Simulation summary

the gas-phase protolysis WH2Cp2 + CH3CH2OH → WH(CH3CH2O)Cp2 + H2 by transition-state theory with Eckart tunneling on r2SCAN-D4//ωB97X-D3(BJ) (remark: the same calculation in ωB97M-V missed its lab check on rates) → log10(k$_∞$/cm³ molecule⁻¹ s⁻¹) at 100 °C -42.5, log10(k$_∞$/cm³ molecule⁻¹ s⁻¹) at 200 °C -36.7, log10(k$_∞$/cm³ molecule⁻¹ s⁻¹) at 300 °C -32.9, log10(k$_∞$/cm³ molecule⁻¹ s⁻¹) at 400 °C -30.1
formation of W(N(CH3)2)Br4 and SiH3Br from WBr5 and SiH3N(CH3)2 by gas-phase ligand exchange by transition-state theory with Eckart tunneling on PBE0-D3(BJ)//ωB97X-D3(BJ) (ωB97X-V for some structures) (remark: not checked against measurements; overstated, as the saddle lies below the reactants; strong spin-orbit coupling is left out) → log10(k$_∞$/cm³ molecule⁻¹ s⁻¹) at 100 °C -18.1, log10(k$_∞$/cm³ molecule⁻¹ s⁻¹) at 200 °C -17.8, log10(k$_∞$/cm³ molecule⁻¹ s⁻¹) at 300 °C -17.6, log10(k$_∞$/cm³ molecule⁻¹ s⁻¹) at 400 °C -17.4
gas-phase oxidative addition Rh(EtCp) + CH4 → RhH(EtCp)(CH3) by transition-state theory with Eckart tunneling on r2SCAN-D4//ωB97X-D3(BJ) (remark: the same calculation in ωB97M-V missed its lab check on rates; needs a change of spin, so may be far slower; may be far slower at low pressure; a path in another spin may be far faster) → log10 of the high-pressure rate constant k$_∞$ (cm³ molecule⁻¹ s⁻¹) on the singlet potential energy surface at T = 100 °C -10.7, log10 of the high-pressure rate constant k$_∞$ (cm³ molecule⁻¹ s⁻¹) on the singlet potential energy surface at T = 200 °C -11.3, log10 of the high-pressure rate constant k$_∞$ (cm³ molecule⁻¹ s⁻¹) on the singlet potential energy surface at T = 300 °C -11.6, log10 of the high-pressure rate constant k$_∞$ (cm³ molecule⁻¹ s⁻¹) on the singlet potential energy surface at T = 400 °C -11.9
gas-phase insertion pathway from SiH$_2$I$_2$ + SiHCl to SiH$_2$ISiHClI by transition-state theory with Eckart tunneling on ωB97M-V//ωB97X-D3(BJ) (remark: this method missed its lab check on rates; overstated, as the saddle lies below the reactants; may be far slower at low pressure) → log10(k$_∞$/cm³ molecule⁻¹ s⁻¹) at 100 °C -14.0, log10(k$_∞$/cm³ molecule⁻¹ s⁻¹) at 200 °C -14.1, log10(k$_∞$/cm³ molecule⁻¹ s⁻¹) at 300 °C -14.1, log10(k$_∞$/cm³ molecule⁻¹ s⁻¹) at 400 °C -14.1
the gas-phase ligand exchange MoBr4 + SiH3N(CH3)2 → Mo(N(CH3)2)Br3 + SiH3Br by transition-state theory with Eckart tunneling on PW6B95-D3(BJ)//ωB97X-D3(BJ) (remark: not checked against measurements; a lower saddle may exist; overstated, as the saddle lies below the reactants) → log10(k$_∞$/cm³ molecule⁻¹ s⁻¹) at 100 °C -16.3, log10(k$_∞$/cm³ molecule⁻¹ s⁻¹) at 200 °C -16.1, log10(k$_∞$/cm³ molecule⁻¹ s⁻¹) at 300 °C -16.0, log10(k$_∞$/cm³ molecule⁻¹ s⁻¹) at 400 °C -15.8
the gas-phase protolysis TiBr3I + HI → TiBr2I2 + HBr by transition-state theory with Eckart tunneling on r2SCAN-D4//ωB97X-D3(BJ) (remark: the same calculation in ωB97M-V missed its lab check on rates) → log10(k$_∞$/cm³ molecule⁻¹ s⁻¹) at 100 °C -20.5, log10(k$_∞$/cm³ molecule⁻¹ s⁻¹) at 200 °C -18.9, log10(k$_∞$/cm³ molecule⁻¹ s⁻¹) at 300 °C -17.8, log10(k$_∞$/cm³ molecule⁻¹ s⁻¹) at 400 °C -17.0
RuOF$_4$ + HI → RuOF$_3$I + HF (gas-phase protonolysis) by transition-state theory with Eckart tunneling on PBE0-D3(BJ)//ωB97X-D3(BJ) (remark: the same calculation in ωB97M-V missed its lab check on rates; part of the path wasn't followed, so the barrier may be higher) → log10(k$_∞$/cm³ molecule⁻¹ s⁻¹) at 100 °C -18.7, log10(k$_∞$/cm³ molecule⁻¹ s⁻¹) at 200 °C -17.5, log10(k$_∞$/cm³ molecule⁻¹ s⁻¹) at 300 °C -16.6, log10(k$_∞$/cm³ molecule⁻¹ s⁻¹) at 400 °C -16.0
gas-phase formation of W(CH3)Br4 and Al(CH3)2Br from WBr5 and Al(CH3)3 via ligand exchange by transition-state theory with Eckart tunneling on r2SCAN-D4//ωB97X-D3(BJ) (ωB97X-V for some structures) (remark: not checked against measurements; part of the path wasn't followed, so the barrier may be higher; overstated, as the saddle lies below the reactants; strong spin-orbit coupling is left out) → log10(k$_∞$/cm³ molecule⁻¹ s⁻¹) at 100 °C -11.0, log10(k$_∞$/cm³ molecule⁻¹ s⁻¹) at 200 °C -11.9, log10(k$_∞$/cm³ molecule⁻¹ s⁻¹) at 300 °C -12.5, log10(k$_∞$/cm³ molecule⁻¹ s⁻¹) at 400 °C -12.8
oxygen-transfer redox reaction Mo(CH$_2$CHCHCH$_2$)$_2$(g) + N$_2$O(g) → MoO(CH$_2$CHCHCH$_2$)$_2$(g) + N$_2$(g) by transition-state theory with Eckart tunneling on PW6B95-D3(BJ)//ωB97X-D3(BJ) (remark: the same calculation in ωB97M-V missed its lab check on rates; needs a change of spin, so may be far slower; overstated, as the saddle lies below the reactants; a far lower saddle may exist) → log10 k (k in cm³ molecule⁻¹ s⁻¹, 100 °C, triplet path, high-pressure limit) -9.6, log10 k (k in cm³ molecule⁻¹ s⁻¹, 200 °C, triplet path, high-pressure limit) -10.1, log10 k (k in cm³ molecule⁻¹ s⁻¹, 300 °C, triplet path, high-pressure limit) -10.6, log10 k (k in cm³ molecule⁻¹ s⁻¹, 400 °C, triplet path, high-pressure limit) -11.0
gas-phase silylation MoH2Cp2 + Si2Cl6 → MoH(SiCl3)Cp2 + SiHCl3 by transition-state theory with Eckart tunneling on ωB97M-V//ωB97X-D3(BJ) (remark: not checked against measurements; part of the path wasn't followed, so the barrier may be higher) → log10(k$_∞$/cm³ molecule⁻¹ s⁻¹) at 100 °C -28.1, log10(k$_∞$/cm³ molecule⁻¹ s⁻¹) at 200 °C -25.6, log10(k$_∞$/cm³ molecule⁻¹ s⁻¹) at 300 °C -23.9, log10(k$_∞$/cm³ molecule⁻¹ s⁻¹) at 400 °C -22.7
gas-phase addition reaction of MoOCl$_4$ with HF giving Mo(OH)Cl$_4$F by transition-state theory with Eckart tunneling on ωB97M-V//ωB97X-D3(BJ) (remark: not checked against measurements; may be far slower at low pressure) → log10(k$_∞$/cm³ molecule⁻¹ s⁻¹) at 100 °C -29.1, log10(k$_∞$/cm³ molecule⁻¹ s⁻¹) at 200 °C -25.8, log10(k$_∞$/cm³ molecule⁻¹ s⁻¹) at 300 °C -23.5, log10(k$_∞$/cm³ molecule⁻¹ s⁻¹) at 400 °C -22.0
the gas-phase protolysis MoO2Br2 + CH3C(O)OH → MoO2(CH3C(O)O)Br + HBr by transition-state theory with Eckart tunneling on PBE0-D3(BJ)//ωB97X-D3(BJ) (remark: the same calculation in ωB97M-V missed its lab check on rates) → log10(k$_∞$/cm³ molecule⁻¹ s⁻¹) at 100 °C -19.7, log10(k$_∞$/cm³ molecule⁻¹ s⁻¹) at 200 °C -18.7, log10(k$_∞$/cm³ molecule⁻¹ s⁻¹) at 300 °C -18.1, log10(k$_∞$/cm³ molecule⁻¹ s⁻¹) at 400 °C -17.6
gas-phase ligand exchange between Ta(CH$_3$)$_3$Cl$_2$ and SiCl(CH$_3$)$_3$ to form Ta(CH$_3$)$_2$Cl$_3$ and Si(CH$_3$)$_4$ by transition-state theory with Eckart tunneling on PW6B95-D3(BJ)//ωB97X-D3(BJ) (remark: not checked against measurements) → log10(k$_∞$/cm³ molecule⁻¹ s⁻¹) at 100 °C -38.2, log10(k$_∞$/cm³ molecule⁻¹ s⁻¹) at 200 °C -33.5, log10(k$_∞$/cm³ molecule⁻¹ s⁻¹) at 300 °C -30.4, log10(k$_∞$/cm³ molecule⁻¹ s⁻¹) at 400 °C -28.2
oxidative addition Ir(CH$_2$CHCH$_2$)(CO)$_2$(g) + CH$_3$OH(g) → IrH(CH$_2$CHCH$_2$)(CH$_3$O)(CO)$_2$(g) by transition-state theory with Eckart tunneling on ωB97M-V//ωB97X-D3(BJ) (remark: this method missed its lab check on rates; may be far slower at low pressure) → log10(k$_∞$/cm³ molecule⁻¹ s⁻¹) at 100 °C -33.4, log10(k$_∞$/cm³ molecule⁻¹ s⁻¹) at 200 °C -29.6, log10(k$_∞$/cm³ molecule⁻¹ s⁻¹) at 300 °C -27.0, log10(k$_∞$/cm³ molecule⁻¹ s⁻¹) at 400 °C -25.1
gas-phase oxygen transfer WCp2 + N2O → WOCp2 + N2 by transition-state theory with Eckart tunneling on PBE0-D3(BJ)//ωB97X-D3(BJ) (remark: the same calculation in ωB97M-V missed its lab check on rates; spin-contaminated; needs a change of spin, so may be far slower; strong spin-orbit coupling is left out; a far lower saddle may exist) → log10 of the high-pressure rate constant k$_∞$ (cm³ molecule⁻¹ s⁻¹) on the singlet potential energy surface at T = 100 °C -20.6, log10 of the high-pressure rate constant k$_∞$ (cm³ molecule⁻¹ s⁻¹) on the singlet potential energy surface at T = 200 °C -19.1, log10 of the high-pressure rate constant k$_∞$ (cm³ molecule⁻¹ s⁻¹) on the singlet potential energy surface at T = 300 °C -18.1, log10 of the high-pressure rate constant k$_∞$ (cm³ molecule⁻¹ s⁻¹) on the singlet potential energy surface at T = 400 °C -17.4
the gas-phase oxidative addition Rh(C2H4)(acac) + CH3OH → RhH(C2H4)(CH3O)(acac), acac: acetylacetonate by transition-state theory with Eckart tunneling on ωB97M-V//ωB97X-D3(BJ) (remark: this method missed its lab check on rates; may be far slower at low pressure) → log10(k$_∞$/cm³ molecule⁻¹ s⁻¹) at 100 °C -16.9, log10(k$_∞$/cm³ molecule⁻¹ s⁻¹) at 200 °C -16.5, log10(k$_∞$/cm³ molecule⁻¹ s⁻¹) at 300 °C -16.2, log10(k$_∞$/cm³ molecule⁻¹ s⁻¹) at 400 °C -15.9
gas-phase conversion of HfCl$_4$ to Hf(SiCl$_3$)Cl$_3$ via silylation by Si$_2$Cl$_6$ with release of SiCl$_4$ by transition-state theory with Eckart tunneling on PW6B95-D3(BJ)//ωB97X-D3(BJ) (remark: not checked against measurements) → log10(k$_∞$/cm³ molecule⁻¹ s⁻¹) at 100 °C -38.3, log10(k$_∞$/cm³ molecule⁻¹ s⁻¹) at 200 °C -33.5, log10(k$_∞$/cm³ molecule⁻¹ s⁻¹) at 300 °C -30.2, log10(k$_∞$/cm³ molecule⁻¹ s⁻¹) at 400 °C -27.9
gas-phase conversion of Al(CH$_3$)$_2$Cl to Al(SiCl$_3$)(CH$_3$)$_2$ via silylation by Si$_2$Cl$_6$ with release of SiCl$_4$ by transition-state theory with Eckart tunneling on PW6B95-D3(BJ)//ωB97X-D3(BJ) (remark: not checked against measurements) → log10(k$_∞$/cm³ molecule⁻¹ s⁻¹) at 100 °C -33.6, log10(k$_∞$/cm³ molecule⁻¹ s⁻¹) at 200 °C -29.7, log10(k$_∞$/cm³ molecule⁻¹ s⁻¹) at 300 °C -27.2, log10(k$_∞$/cm³ molecule⁻¹ s⁻¹) at 400 °C -25.4
gas-phase H2S activation by RhCl3 through oxidative addition to yield RhH(SH)Cl3 by transition-state theory with Eckart tunneling on r2SCAN-D4//ωB97X-D3(BJ) (remark: the same calculation in ωB97M-V missed its lab check on rates; a ground state's spin is unsure; needs a change of spin, so may be far slower; another path, which needs no crossing of spins, may set the rate; may be far slower at low pressure) → log10 k (k in cm³ molecule⁻¹ s⁻¹, 100 °C, triplet path, high-pressure limit) -9.4, log10 k (k in cm³ molecule⁻¹ s⁻¹, 200 °C, triplet path, high-pressure limit) -9.4, log10 k (k in cm³ molecule⁻¹ s⁻¹, 300 °C, triplet path, high-pressure limit) -9.4, log10 k (k in cm³ molecule⁻¹ s⁻¹, 400 °C, triplet path, high-pressure limit) -9.6
gas-phase conversion of Al(CH$_3$)$_2$Cl to Al(SiCl$_3$)(CH$_3$)Cl via silylation by Si$_2$Cl$_6$ with release of SiCl$_3$CH$_3$ by transition-state theory with Eckart tunneling on PBE0-D3(BJ)//ωB97X-D3(BJ) (remark: not checked against measurements) → log10(k$_∞$/cm³ molecule⁻¹ s⁻¹) at 100 °C -30.1, log10(k$_∞$/cm³ molecule⁻¹ s⁻¹) at 200 °C -27.2, log10(k$_∞$/cm³ molecule⁻¹ s⁻¹) at 300 °C -25.2, log10(k$_∞$/cm³ molecule⁻¹ s⁻¹) at 400 °C -23.8
the gas-phase protolysis SiCl(CH3)(NH2)2 + NH3 → SiCl(NH2)3 + CH4 by transition-state theory with Eckart tunneling on r2SCAN-D4//ωB97X-D3(BJ) (remark: the same calculation in ωB97M-V missed its lab check on rates) → log10(k$_∞$/cm³ molecule⁻¹ s⁻¹) at 100 °C -34.5, log10(k$_∞$/cm³ molecule⁻¹ s⁻¹) at 200 °C -30.5, log10(k$_∞$/cm³ molecule⁻¹ s⁻¹) at 300 °C -27.8, log10(k$_∞$/cm³ molecule⁻¹ s⁻¹) at 400 °C -25.8
the gas-phase ligand exchange BCl(CH2CH3)2 + Zn(C2H5)2 → B(CH2CH3)3 + Zn(C2H5)Cl by transition-state theory with Eckart tunneling on ωB97M-V//ωB97X-D3(BJ) (remark: not checked against measurements; overstated, as the saddle lies below the reactants) → log10(k$_∞$/cm³ molecule⁻¹ s⁻¹) at 100 °C -17.2, log10(k$_∞$/cm³ molecule⁻¹ s⁻¹) at 200 °C -17.0, log10(k$_∞$/cm³ molecule⁻¹ s⁻¹) at 300 °C -16.8, log10(k$_∞$/cm³ molecule⁻¹ s⁻¹) at 400 °C -16.7
ligand exchange between Ir(CH$_2$CHCH$_2$)(CO)$_3$ and SiH$_3$N(CH$_3$)$_2$ to give Ir(N(CH$_3$)$_2$)(CO)$_3$ and SiH$_3$CH$_2$CHCH$_2$ in the gas phase by transition-state theory with Eckart tunneling on PBE0-D3(BJ)//ωB97X-D3(BJ) (remark: not checked against measurements; a far lower saddle may exist) → log10(k$_∞$/cm³ molecule⁻¹ s⁻¹) at 100 °C -33.2, log10(k$_∞$/cm³ molecule⁻¹ s⁻¹) at 200 °C -29.8, log10(k$_∞$/cm³ molecule⁻¹ s⁻¹) at 300 °C -27.6, log10(k$_∞$/cm³ molecule⁻¹ s⁻¹) at 400 °C -25.9
gas-phase ligand exchange between W(CH$_3$)$_6$ and Si$_2$H$_6$ to form WH(CH$_3$)$_5$ and CH$_3$SiH$_2$SiH$_3$ by transition-state theory with Eckart tunneling on r2SCAN-D4//ωB97X-D3(BJ) (remark: not checked against measurements) → log10(k$_∞$/cm³ molecule⁻¹ s⁻¹) at 100 °C -24.5, log10(k$_∞$/cm³ molecule⁻¹ s⁻¹) at 200 °C -22.7, log10(k$_∞$/cm³ molecule⁻¹ s⁻¹) at 300 °C -21.5, log10(k$_∞$/cm³ molecule⁻¹ s⁻¹) at 400 °C -20.7
SiHI$_2$ + NH$_3$ abstraction channel of the gas-phase SiH$_2$I$_2$ + NH$_2$ reaction by transition-state theory with Eckart tunneling on PW6B95-D3(BJ)//ωB97X-D3(BJ) → log10(k$_∞$/cm³ molecule⁻¹ s⁻¹) at 100 °C -13.0, log10(k$_∞$/cm³ molecule⁻¹ s⁻¹) at 200 °C -12.9, log10(k$_∞$/cm³ molecule⁻¹ s⁻¹) at 300 °C -12.9, log10(k$_∞$/cm³ molecule⁻¹ s⁻¹) at 400 °C -12.8
the gas-phase protolysis Hf(NH2)I3 + NH3 → Hf(NH2)2I2 + HI by transition-state theory with Eckart tunneling on PBE0-D3(BJ)//ωB97X-D3(BJ) (remark: the same calculation in ωB97M-V missed its lab check on rates) → log10(k$_∞$/cm³ molecule⁻¹ s⁻¹) at 100 °C -23.2, log10(k$_∞$/cm³ molecule⁻¹ s⁻¹) at 200 °C -21.3, log10(k$_∞$/cm³ molecule⁻¹ s⁻¹) at 300 °C -20.0, log10(k$_∞$/cm³ molecule⁻¹ s⁻¹) at 400 °C -19.1
oxidative addition Pt(CH$_3$)$_2$(CO)$_2$(g) + HI(g) → PtH(CH$_3$)$_2$I(CO)$_2$(g) by transition-state theory with Eckart tunneling on CCSD(T)//ωB97X-D3(BJ) (remark: the same calculation in ωB97M-V missed its lab check on rates; may be far slower at low pressure; its basis overbinds saddles with such heavy atoms, so the barrier is probably too low) → log10(k$_∞$/cm³ molecule⁻¹ s⁻¹) at 100 °C -23.4, log10(k$_∞$/cm³ molecule⁻¹ s⁻¹) at 200 °C -21.3, log10(k$_∞$/cm³ molecule⁻¹ s⁻¹) at 300 °C -19.9, log10(k$_∞$/cm³ molecule⁻¹ s⁻¹) at 400 °C -18.9
gas-phase insertion pathway from YCl$_3$ + SiF$_2$ to Y(SiClF$_2$)Cl$_2$ by transition-state theory with Eckart tunneling on r2SCAN-D4//ωB97X-D3(BJ) (remark: the same calculation in ωB97M-V missed its lab check on rates; overstated, as the saddle lies below the reactants; may be far slower at low pressure) → log10(k$_∞$/cm³ molecule⁻¹ s⁻¹) at 100 °C -9.9, log10(k$_∞$/cm³ molecule⁻¹ s⁻¹) at 200 °C -10.7, log10(k$_∞$/cm³ molecule⁻¹ s⁻¹) at 300 °C -11.3, log10(k$_∞$/cm³ molecule⁻¹ s⁻¹) at 400 °C -11.7
gas-phase ligand exchange Ru(MeCp)2 + Al(CH3)3 → Ru(MeCp)(CH3) + Al(MeCp)(CH3)2 by transition-state theory with Eckart tunneling on r2SCAN-D4//ωB97X-D3(BJ) (remark: not checked against measurements; in ωB97M-V at 300 °C it's limited by the products' separation, so only an upper bound; one step's saddle wasn't found in DFT) → log10(k$_∞$/cm³ molecule⁻¹ s⁻¹) at 100 °C -48.0, log10(k$_∞$/cm³ molecule⁻¹ s⁻¹) at 200 °C -39.3, log10(k$_∞$/cm³ molecule⁻¹ s⁻¹) at 300 °C -33.6, log10(k$_∞$/cm³ molecule⁻¹ s⁻¹) at 400 °C -29.6
MoCl$_5$ + PH$_3$ → Mo(PH$_2$)Cl$_4$ + HCl (gas-phase protonolysis) by transition-state theory with Eckart tunneling on ωB97M-V//ωB97X-D3(BJ) (remark: this method missed its lab check on rates) → log10(k$_∞$/cm³ molecule⁻¹ s⁻¹) at 100 °C -22.2, log10(k$_∞$/cm³ molecule⁻¹ s⁻¹) at 200 °C -20.5, log10(k$_∞$/cm³ molecule⁻¹ s⁻¹) at 300 °C -19.3, log10(k$_∞$/cm³ molecule⁻¹ s⁻¹) at 400 °C -18.4
gas-phase reaction Ru(tmm)(CO)2 + C6H5OH → RuH(OC6H5)(tmm)(CO)2, second reactant: a molecular model of a phenolic hydroxyl; surface modeled: an oxidised carbon mask, or a resist; tmm: trimethylenemethane by transition-state theory with Eckart tunneling on ωB97M-V//ωB97X-D3(BJ) (remark: not checked against measurements; in ωB97M-V at 300 °C it's limited by the product's own Gibbs energy, so only an upper bound; a species has a lower, rearranged form; a lower saddle may exist; needs a change of spin, so may be far slower; the path was sought to a higher form of the product, so it may be slower; a species is a high-lying triplet, not what would really form) → log10 of the high-pressure rate constant k$_∞$ (cm³ molecule⁻¹ s⁻¹) on the singlet potential energy surface at T = 100 °C -34.1, log10 of the high-pressure rate constant k$_∞$ (cm³ molecule⁻¹ s⁻¹) on the singlet potential energy surface at T = 200 °C -29.9, log10 of the high-pressure rate constant k$_∞$ (cm³ molecule⁻¹ s⁻¹) on the singlet potential energy surface at T = 300 °C -27.0, log10 of the high-pressure rate constant k$_∞$ (cm³ molecule⁻¹ s⁻¹) on the singlet potential energy surface at T = 400 °C -25.0
the gas-phase ligand exchange SiH(N(CH3)2)3 + Zn(C2H5)2 → Si(CH2CH3)(N(CH3)2)3 + ZnH(C2H5) by transition-state theory with Eckart tunneling on r2SCAN-D4//ωB97X-D3(BJ) (remark: not checked against measurements) → log10(k$_∞$/cm³ molecule⁻¹ s⁻¹) at 100 °C -30.4, log10(k$_∞$/cm³ molecule⁻¹ s⁻¹) at 200 °C -27.6, log10(k$_∞$/cm³ molecule⁻¹ s⁻¹) at 300 °C -25.7, log10(k$_∞$/cm³ molecule⁻¹ s⁻¹) at 400 °C -24.4